At the HISS level, •Si≡(Ge,O,Si) dangling bond near the interface of the HfO₂/SiO₂/Si₀.₅Ge₀.₅(001) stack with the Si₀.₅Ge₀.₅ strained to Si (0.4 Å into the Si0.5Ge0.5 from interface 4, the lower (001) face of Si0.5Ge0.5 against SiO2, total charge 0, reaction: Si-H + H′2 → Si-H′ + HH′) (remark: one path at one site in one model; the products have a lower arrangement; the same calculation in HSE06 missed its lab check) shows an energy of the final state relative to the neutral passivated site alone and H2 in the gas of 0.49 eV.